Crystal	Space group	Method	Average volume per atom [A^3/atom]
Mg3O4Zn	Pm-3m, cubic	PET-OMat-S (machine-learned potential)	9.8